Simulation summary

[hybrid DFT (HSE06)] cubic CaF2, Ca-site Y, in its lowest form at each charge (remark: not checked against measurements): ΔEf (q = +1, EF = E_VBM) at a hydrostatic volume change ΔV/V0 = -1.5% = -3 meV, ΔEf (q = +1, EF = E_VBM) at a hydrostatic volume change ΔV/V0 = +1.5% = 4 meV, E_form(ε_biax = -2%) − E_form(ε_biax = 0), (001) plane, q = +1, EF = EV = 60 meV, E_form(ε_biax = +2%) − E_form(ε_biax = 0), (001) plane, q = +1, EF = EV = 124 meV, formation energy change ΔE_form at the VBM for defect charge +1 (uniaxial stress ∥ [110], -1% strain) = 6 meV, formation energy change ΔE_form at the VBM for defect charge +1 (uniaxial stress ∥ [110], +1% strain) = 15 meV
[DFT (PBEsol)] rocksalt ZrN, Zr-site Y (remark: not checked against measurements): hydrostatic strain-induced shift in formation energy at ΔV/V = -1.5% = 99 meV, hydrostatic strain-induced shift in formation energy at ΔV/V = +1.5% = -97 meV, strain-induced change in formation energy, (001) biaxial strain of -2% = 222 meV, strain-induced change in formation energy, (001) biaxial strain of +2% = -204 meV, ΔE^f (σ ∥ [100], ε = -1%) = 45 meV, ΔE^f (σ ∥ [100], ε = +1%) = -43 meV
[hybrid DFT (HSE06)] 4H-SiC (space group P63mc, #186), N-vacancy pair (N_C–V_Si), in its lowest form at each charge (remark: not checked against measurements): ΔEf (q = 0) at a hydrostatic volume change ΔV/V0 = -1.5% = 9 meV, ΔEf (q = 0) at a hydrostatic volume change ΔV/V0 = +1.5% = -22 meV, E_form(ε_biax = -2%) − E_form(ε_biax = 0), (001) plane, q = 0 = -208 meV, E_form(ε_biax = +2%) − E_form(ε_biax = 0), (001) plane, q = 0 = 26 meV, change in defect formation energy at -1% strain under uniaxial stress along [100] for charge state 0, most favorable orientation = -42 meV, change in defect formation energy at +1% strain under uniaxial stress along [100] for charge state 0, most favorable orientation = -2 meV
[hybrid DFT (HSE06)] alpha-quartz SiO2 (space group P3221, #154), Si-site Pd, in its lowest form at each charge (remark: the spin is unsure; the supercell may bias an open shell's anisotropy; not checked against measurements): ΔEf (q = 0) at a hydrostatic volume change ΔV/V0 = -1.5% = 15 meV, ΔEf (q = 0) at a hydrostatic volume change ΔV/V0 = +1.5% = -11 meV, E_form(ε_biax = -2%) − E_form(ε_biax = 0), (001) plane, q = 0 = -65 meV, E_form(ε_biax = +2%) − E_form(ε_biax = 0), (001) plane, q = 0 = 79 meV, change in defect formation energy at -1% strain under uniaxial stress along [100] for charge state 0, most favorable orientation = -41 meV, change in defect formation energy at +1% strain under uniaxial stress along [100] for charge state 0, most favorable orientation = -33 meV
[DFT (PBEsol)] Ta (space group Im-3m), Li on Ta's site (remark: this method missed its lab check): hydrostatic strain-induced shift in formation energy at ΔV/V = -1.5% = -64 meV, hydrostatic strain-induced shift in formation energy at ΔV/V = +1.5% = 50 meV, strain-induced change in formation energy, (110) biaxial strain of -2% = -128 meV, strain-induced change in formation energy, (110) biaxial strain of +2% = 21 meV, ΔE^f (σ ∥ [100], ε = -1%) = -15 meV, ΔE^f (σ ∥ [100], ε = +1%) = 5 meV
[DFT (PBEsol)] Cu (space group Fm-3m), Be on Cu's site (remark: this method missed its lab check): hydrostatic strain-induced shift in formation energy at ΔV/V = -1.5% = -45 meV, hydrostatic strain-induced shift in formation energy at ΔV/V = +1.5% = 42 meV, strain-induced change in formation energy, (111) biaxial strain of -2% = -93 meV, strain-induced change in formation energy, (111) biaxial strain of +2% = 55 meV, ΔE^f (σ ∥ [100], ε = -1%) = -7 meV, ΔE^f (σ ∥ [100], ε = +1%) = 3 meV
[hybrid DFT (HSE06)] hexagonal La2O3 (space group P-3m1), Hf on La's site, in its lowest form at each charge (remark: not checked against measurements): ΔEf (q = +1, EF = E_VBM) at a hydrostatic volume change ΔV/V0 = -1.5% = -13 meV, ΔEf (q = +1, EF = E_VBM) at a hydrostatic volume change ΔV/V0 = +1.5% = -7 meV, E_form(ε_biax = -2%) − E_form(ε_biax = 0), (001) plane, q = +1, EF = EV = -286 meV, E_form(ε_biax = +2%) − E_form(ε_biax = 0), (001) plane, q = +1, EF = EV = 268 meV, ΔE_form (-1% strain, uniaxial stress ∥ [100], q = +1, EF at VBM, most stable orientation) = 0 meV, ΔE_form (+1% strain, uniaxial stress ∥ [100], q = +1, EF at VBM, most stable orientation) = 25 meV
[hybrid DFT (HSE06)] wurtzite AlN, vacancy-H pair (V_Al–H_i), in its lowest form at each charge (remark: not checked against measurements): ΔEf (q = -1, EF = E_VBM) at a hydrostatic volume change ΔV/V0 = -1.5% = 55 meV, ΔEf (q = -1, EF = E_VBM) at a hydrostatic volume change ΔV/V0 = +1.5% = -70 meV, E_form(ε_biax = -2%) − E_form(ε_biax = 0), (001) plane, q = -1, EF = EV = 331 meV, E_form(ε_biax = +2%) − E_form(ε_biax = 0), (001) plane, q = -1, EF = EV = -442 meV, ΔE_form (-1% strain, uniaxial stress ∥ [100], q = -1, EF at VBM, most stable orientation) = 62 meV, ΔE_form (+1% strain, uniaxial stress ∥ [100], q = -1, EF at VBM, most stable orientation) = -87 meV
[hybrid DFT (HSE06)] cubic diamond (C), substitutional Sb atom, in its lowest form at each charge: ΔEf (q = 0) at a hydrostatic volume change ΔV/V0 = -1.5% = 776 meV, ΔEf (q = 0) at a hydrostatic volume change ΔV/V0 = +1.5% = -757 meV, formation energy shift for q = 0 under -2% in-plane biaxial strain on (001), energetically preferred orientation = 1723 meV, formation energy shift for q = 0 under +2% in-plane biaxial strain on (001), energetically preferred orientation = -2034 meV, change in defect formation energy at -1% strain under uniaxial stress along [110] for charge state 0, most favorable orientation = 381 meV
[hybrid DFT (HSE06)] bixbyite In2O3 (space group Ia-3, #206), N interstitial, in its lowest form at each charge (remark: not checked against measurements): ΔEf (q = +3, EF = E_VBM) at a hydrostatic volume change ΔV/V0 = -1.5% = 282 meV, ΔEf (q = +3, EF = E_VBM) at a hydrostatic volume change ΔV/V0 = +1.5% = -282 meV, E_f(ε) − E_f(0) for charge state q = +3 with EF at the VBM, biaxial strain ε = -2% in the (001) plane, most favorable orientation = 376 meV, E_f(ε) − E_f(0) for charge state q = +3 with EF at the VBM, biaxial strain ε = +2% in the (001) plane, most favorable orientation = -423 meV, ΔE_form (-1% strain, uniaxial stress ∥ [110], q = +3, EF at VBM, most stable orientation) = 49 meV, ΔE_form (+1% strain, uniaxial stress ∥ [110], q = +3, EF at VBM, most stable orientation) = -73 meV
[hybrid DFT (HSE06)] beta-Ga2O3 (space group C2/m, #12), O-site N, in its lowest form at each charge (remark: not checked against measurements): ΔEf (q = +1, EF = E_VBM) at a hydrostatic volume change ΔV/V0 = -1.5% = 59 meV, ΔEf (q = +1, EF = E_VBM) at a hydrostatic volume change ΔV/V0 = +1.5% = -57 meV, E_form(ε_biax = -2%) − E_form(ε_biax = 0), (001) plane, q = +1, EF = EV = 411 meV, E_form(ε_biax = +2%) − E_form(ε_biax = 0), (001) plane, q = +1, EF = EV = -288 meV, formation energy change ΔE_form at the VBM for defect charge +1 (uniaxial stress ∥ [100], -1% strain) = 107 meV, formation energy change ΔE_form at the VBM for defect charge +1 (uniaxial stress ∥ [100], +1% strain) = -102 meV
[hybrid DFT (HSE06)] rutile SnO2 (space group P42/mnm), Ru on Sn's site, in its lowest form at each charge (remark: the supercell may bias an open shell's anisotropy; not checked against measurements): ΔEf (q = 0) at a hydrostatic volume change ΔV/V0 = -1.5% = -90 meV, ΔEf (q = 0) at a hydrostatic volume change ΔV/V0 = +1.5% = 87 meV, E_form(ε_biax = -2%) − E_form(ε_biax = 0), (001) plane, q = 0 = -182 meV, E_form(ε_biax = +2%) − E_form(ε_biax = 0), (001) plane, q = 0 = 168 meV, strain-induced shift in formation energy for charge state q = 0, uniaxial stress along [100], ε = -1% = -18 meV, strain-induced shift in formation energy for charge state q = 0, uniaxial stress along [100], ε = +1% = 18 meV
[hybrid DFT (HSE06)] monoclinic ZrO2 (space group P21/c, #14), F-F pair (F_O–F_i), in its lowest form at each charge (remark: not checked against measurements): ΔEf (q = 0) at a hydrostatic volume change ΔV/V0 = -1.5% = 9 meV, ΔEf (q = 0) at a hydrostatic volume change ΔV/V0 = +1.5% = -6 meV, E_form(ε_biax = -2%) − E_form(ε_biax = 0), (001) plane, q = 0 = -18 meV, E_form(ε_biax = +2%) − E_form(ε_biax = 0), (001) plane, q = 0 = -4 meV, strain-induced shift in formation energy for charge state q = 0, uniaxial stress along [100], ε = -1% = -47 meV, strain-induced shift in formation energy for charge state q = 0, uniaxial stress along [100], ε = +1% = 39 meV
[hybrid DFT (HSE06)] ZB GaAs, Cu-O pair (Cu_Ga–O_As), in its lowest form at each charge: ΔEf (q = 0) at a hydrostatic volume change ΔV/V0 = -1.5% = -138 meV, ΔEf (q = 0) at a hydrostatic volume change ΔV/V0 = +1.5% = 127 meV, formation energy shift for q = 0 under -2% in-plane biaxial strain on (001), energetically preferred orientation = -314 meV, formation energy shift for q = 0 under +2% in-plane biaxial strain on (001), energetically preferred orientation = 107 meV, change in defect formation energy at -1% strain under uniaxial stress along [110] for charge state 0, most favorable orientation = -128 meV, change in defect formation energy at +1% strain under uniaxial stress along [110] for charge state 0, most favorable orientation = 2 meV
[hybrid DFT (HSE06)] c-Si, Te-F pair (Te_Si–F_i), in its lowest form at each charge (remark: unreliable, as a carrier is only weakly bound; a charge isn't stable at this strain): ΔEf (q = 0) at a hydrostatic volume change ΔV/V0 = -1.5% = 182 meV, ΔEf (q = 0) at a hydrostatic volume change ΔV/V0 = +1.5% = -178 meV, formation energy shift for q = 0 under -2% in-plane biaxial strain on (001), energetically preferred orientation = 250 meV, formation energy shift for q = 0 under +2% in-plane biaxial strain on (001), energetically preferred orientation = -388 meV, change in defect formation energy at -1% strain under uniaxial stress along [110] for charge state 0, most favorable orientation = 53 meV, change in defect formation energy at +1% strain under uniaxial stress along [110] for charge state 0, most favorable orientation = -112 meV
[hybrid DFT (HSE06)] beta-Si3N4 (space group P63/m, #176), C interstitial, in its lowest form at each charge (remark: not checked against measurements): ΔEf (q = -2, EF = E_VBM) at a hydrostatic volume change ΔV/V0 = -1.5% = 185 meV, ΔEf (q = -2, EF = E_VBM) at a hydrostatic volume change ΔV/V0 = +1.5% = -190 meV, E_form(ε_biax = -2%) − E_form(ε_biax = 0), (001) plane, q = -2, EF = EV = 168 meV, E_form(ε_biax = +2%) − E_form(ε_biax = 0), (001) plane, q = -2, EF = EV = -212 meV, ΔE_form (-1% strain, uniaxial stress ∥ [100], q = -2, EF at VBM, most stable orientation) = -86 meV, ΔE_form (+1% strain, uniaxial stress ∥ [100], q = -2, EF at VBM, most stable orientation) = -184 meV
[hybrid DFT (HSE06)] cubic Y2O3 (space group Ia-3, #206), O-site Cl, in its lowest form at each charge (remark: not checked against measurements): ΔEf (q = +1, EF = E_VBM) at a hydrostatic volume change ΔV/V0 = -1.5% = 166 meV, ΔEf (q = +1, EF = E_VBM) at a hydrostatic volume change ΔV/V0 = +1.5% = -164 meV, E_f(ε) − E_f(0) for charge state q = +1 with EF at the VBM, biaxial strain ε = -2% in the (001) plane, most favorable orientation = 176 meV, E_f(ε) − E_f(0) for charge state q = +1 with EF at the VBM, biaxial strain ε = +2% in the (001) plane, most favorable orientation = -227 meV, ΔE_form (-1% strain, uniaxial stress ∥ [110], q = +1, EF at VBM, most stable orientation) = -5 meV, ΔE_form (+1% strain, uniaxial stress ∥ [110], q = +1, EF at VBM, most stable orientation) = -102 meV
[hybrid DFT (HSE06)] monoclinic HfO2, Hf-site Al, in its lowest form at each charge (remark: not checked against measurements): ΔEf (q = -1, EF = E_VBM) at a hydrostatic volume change ΔV/V0 = -1.5% = -76 meV, ΔEf (q = -1, EF = E_VBM) at a hydrostatic volume change ΔV/V0 = +1.5% = 92 meV, E_form(ε_biax = -2%) − E_form(ε_biax = 0), (001) plane, q = -1, EF = EV = -292 meV, E_form(ε_biax = +2%) − E_form(ε_biax = 0), (001) plane, q = -1, EF = EV = 249 meV, formation energy change ΔE_form at the VBM for defect charge -1 (uniaxial stress ∥ [100], -1% strain) = 5 meV, formation energy change ΔE_form at the VBM for defect charge -1 (uniaxial stress ∥ [100], +1% strain) = 0 meV
[DFT (PBEsol)] hexagonal close-packed Ru, substitutional Cu atom (remark: this method missed its lab check): hydrostatic strain-induced shift in formation energy at ΔV/V = -1.5% = -44 meV, hydrostatic strain-induced shift in formation energy at ΔV/V = +1.5% = 37 meV, strain-induced change in formation energy, (001) biaxial strain of -2% = -129 meV, strain-induced change in formation energy, (001) biaxial strain of +2% = 64 meV, ΔE^f (σ ∥ [100], ε = -1%) = -23 meV, ΔE^f (σ ∥ [100], ε = +1%) = 14 meV
[DFT (PBEsol)] rocksalt TiN, Ti vacancy (remark: not checked against measurements): hydrostatic strain-induced shift in formation energy at ΔV/V = -1.5% = -92 meV, hydrostatic strain-induced shift in formation energy at ΔV/V = +1.5% = 81 meV, strain-induced change in formation energy, (001) biaxial strain of -2% = -249 meV, strain-induced change in formation energy, (001) biaxial strain of +2% = 131 meV, ΔE^f (σ ∥ [100], ε = -1%) = -44 meV, ΔE^f (σ ∥ [100], ε = +1%) = 32 meV
[hybrid DFT (HSE06)] wurtzite GaN (space group P63mc, #186), Si-H pair (Si_Ga–H_i), in its lowest form at each charge (remark: the pair may not be bound; not checked against measurements): ΔEf (q = +2, EF = E_VBM) at a hydrostatic volume change ΔV/V0 = -1.5% = 47 meV, ΔEf (q = +2, EF = E_VBM) at a hydrostatic volume change ΔV/V0 = +1.5% = -47 meV, E_form(ε_biax = -2%) − E_form(ε_biax = 0), (001) plane, q = +2, EF = EV = 153 meV, E_form(ε_biax = +2%) − E_form(ε_biax = 0), (001) plane, q = +2, EF = EV = 132 meV, ΔE_form (-1% strain, uniaxial stress ∥ [100], q = +2, EF at VBM, most stable orientation) = 95 meV, ΔE_form (+1% strain, uniaxial stress ∥ [100], q = +2, EF at VBM, most stable orientation) = 45 meV
[hybrid DFT (HSE06)] sapphire (Al2O3), N-N pair (N_O–N_O), in its lowest form at each charge (remark: not checked against measurements): ΔEf (q = 0) at a hydrostatic volume change ΔV/V0 = -1.5% = 92 meV, ΔEf (q = 0) at a hydrostatic volume change ΔV/V0 = +1.5% = -94 meV, E_form(ε_biax = -2%) − E_form(ε_biax = 0), (001) plane, q = 0 = 346 meV, E_form(ε_biax = +2%) − E_form(ε_biax = 0), (001) plane, q = 0 = -339 meV, change in defect formation energy at -1% strain under uniaxial stress along [100] for charge state 0, most favorable orientation = 20 meV, change in defect formation energy at +1% strain under uniaxial stress along [100] for charge state 0, most favorable orientation = -87 meV
[hybrid DFT (HSE06)] wurtzite ZnO, Zn-site P, in its lowest form at each charge (remark: not checked against measurements): ΔEf (q = +3, EF = E_VBM) at a hydrostatic volume change ΔV/V0 = -1.5% = 155 meV, ΔEf (q = +3, EF = E_VBM) at a hydrostatic volume change ΔV/V0 = +1.5% = -165 meV, E_form(ε_biax = -2%) − E_form(ε_biax = 0), (001) plane, q = +3, EF = EV = 279 meV, E_form(ε_biax = +2%) − E_form(ε_biax = 0), (001) plane, q = +3, EF = EV = -356 meV, formation energy change ΔE_form at the VBM for defect charge +3 (uniaxial stress ∥ [100], -1% strain) = 93 meV, formation energy change ΔE_form at the VBM for defect charge +3 (uniaxial stress ∥ [100], +1% strain) = 1 meV
[DFT (PBEsol)] fluorite-type CoSi2, Co-site Zr (remark: not checked against measurements): hydrostatic strain-induced shift in formation energy at ΔV/V = -1.5% = 299 meV, hydrostatic strain-induced shift in formation energy at ΔV/V = +1.5% = -295 meV, E_f(ε) − E_f(0) for biaxial strain ε = -2% in the (001) plane, most favorable orientation = -2 meV, E_f(ε) − E_f(0) for biaxial strain ε = +2% in the (001) plane, most favorable orientation = -931 meV, strain-induced shift in formation energy for the lowest-energy defect orientation, uniaxial stress along [100], -1% strain = -150 meV, strain-induced shift in formation energy for the lowest-energy defect orientation, uniaxial stress along [100], +1% strain = -141 meV
[DFT (PBEsol)] alpha-MoSi2 (space group I4/mmm, #139), Mo-site Zn (remark: not checked against measurements): hydrostatic strain-induced shift in formation energy at ΔV/V = -1.5% = 65 meV, hydrostatic strain-induced shift in formation energy at ΔV/V = +1.5% = -71 meV, strain-induced change in formation energy, (001) biaxial strain of -2% = 209 meV, strain-induced change in formation energy, (001) biaxial strain of +2% = -327 meV, ΔE^f (σ ∥ [100], ε = -1%) = 38 meV, ΔE^f (σ ∥ [100], ε = +1%) = -61 meV
[hybrid DFT (HSE06)] ZnGaInO4 (space group P2/m, #10), Ga-vacancy pair (Ga_Zn–V_In), with its cations ordered, in its lowest form at each charge (remark: the supercell may bias an open shell's anisotropy; not checked against measurements): ΔEf (q = -1, EF = E_VBM) at a hydrostatic volume change ΔV/V0 = -1.5% = -9 meV, ΔEf (q = -1, EF = E_VBM) at a hydrostatic volume change ΔV/V0 = +1.5% = -2 meV, E_form(ε_biax = -2%) − E_form(ε_biax = 0), (001) plane, q = -1, EF = EV = -212 meV, E_form(ε_biax = +2%) − E_form(ε_biax = 0), (001) plane, q = -1, EF = EV = 14 meV, formation energy change ΔE_form at the VBM for defect charge -1 (uniaxial stress ∥ [100], -1% strain) = -46 meV, formation energy change ΔE_form at the VBM for defect charge -1 (uniaxial stress ∥ [100], +1% strain) = 34 meV
[DFT (PBEsol)] fcc Au, substitutional In atom (remark: this method missed its lab check): hydrostatic strain-induced shift in formation energy at ΔV/V = -1.5% = 56 meV, hydrostatic strain-induced shift in formation energy at ΔV/V = +1.5% = -55 meV, strain-induced change in formation energy, (111) biaxial strain of -2% = 17 meV, strain-induced change in formation energy, (111) biaxial strain of +2% = -72 meV, ΔE^f (σ ∥ [100], ε = -1%) = -2 meV, ΔE^f (σ ∥ [100], ε = +1%) = -6 meV
[DFT (PBEsol)] NiSi2 (space group Fm-3m), Sb on Si's site (remark: not checked against measurements): hydrostatic strain-induced shift in formation energy at ΔV/V = -1.5% = 204 meV, hydrostatic strain-induced shift in formation energy at ΔV/V = +1.5% = -197 meV, strain-induced change in formation energy, (001) biaxial strain of -2% = 160 meV, strain-induced change in formation energy, (001) biaxial strain of +2% = -134 meV, ΔE^f (σ ∥ [100], ε = -1%) = 23 meV, ΔE^f (σ ∥ [100], ε = +1%) = -22 meV
[hybrid DFT (HSE06)] rutile GeO2, Ge-site Ti, in its lowest form at each charge (remark: not checked against measurements): ΔEf (q = 0) at a hydrostatic volume change ΔV/V0 = -1.5% = 78 meV, ΔEf (q = 0) at a hydrostatic volume change ΔV/V0 = +1.5% = -73 meV, E_form(ε_biax = -2%) − E_form(ε_biax = 0), (001) plane, q = 0 = 126 meV, E_form(ε_biax = +2%) − E_form(ε_biax = 0), (001) plane, q = 0 = -88 meV, strain-induced shift in formation energy for charge state q = 0, uniaxial stress along [100], ε = -1% = 15 meV, strain-induced shift in formation energy for charge state q = 0, uniaxial stress along [100], ε = +1% = -15 meV
[hybrid DFT (HSE06)] BN (space group F-43m, #216), N-site C, in its lowest form at each charge (remark: not checked against measurements): ΔEf (q = 0) at a hydrostatic volume change ΔV/V0 = -1.5% = 82 meV, ΔEf (q = 0) at a hydrostatic volume change ΔV/V0 = +1.5% = -82 meV, formation energy shift for q = 0 under -2% in-plane biaxial strain on (001), energetically preferred orientation = 102 meV, formation energy shift for q = 0 under +2% in-plane biaxial strain on (001), energetically preferred orientation = -208 meV, change in defect formation energy at -1% strain under uniaxial stress along [110] for charge state 0, most favorable orientation = 19 meV, change in defect formation energy at +1% strain under uniaxial stress along [110] for charge state 0, most favorable orientation = -54 meV
[hybrid DFT (HSE06)] diamond-cubic Ge (space group Fd-3m), N on Ge's site, in its lowest form at each charge: ΔEf (q = +1, EF = E_VBM) at a hydrostatic volume change ΔV/V0 = -1.5% = -176 meV, ΔEf (q = +1, EF = E_VBM) at a hydrostatic volume change ΔV/V0 = +1.5% = 167 meV, E_f(ε) − E_f(0) for charge state q = +1 with EF at the VBM, biaxial strain ε = -2% in the (001) plane, most favorable orientation = -225 meV, E_f(ε) − E_f(0) for charge state q = +1 with EF at the VBM, biaxial strain ε = +2% in the (001) plane, most favorable orientation = 449 meV, ΔE_form (-1% strain, uniaxial stress ∥ [110], q = +1, EF at VBM, most stable orientation) = -8 meV, ΔE_form (+1% strain, uniaxial stress ∥ [110], q = +1, EF at VBM, most stable orientation) = 113 meV
[hybrid DFT (HSE06)] zinc-blende AlAs (space group F-43m), vacancy of Al, in its lowest form at each charge (remark: the spin is unsure; not checked against measurements): ΔEf (q = -1, EF = E_VBM) at a hydrostatic volume change ΔV/V0 = -1.5% = -64 meV, ΔEf (q = -1, EF = E_VBM) at a hydrostatic volume change ΔV/V0 = +1.5% = 40 meV, E_f(ε) − E_f(0) for charge state q = -1 with EF at the VBM, biaxial strain ε = +2% in the (001) plane, most favorable orientation = -153 meV, ΔE_form (-1% strain, uniaxial stress ∥ [110], q = -1, EF at VBM, most stable orientation) = -94 meV, ΔE_form (+1% strain, uniaxial stress ∥ [110], q = -1, EF at VBM, most stable orientation) = -55 meV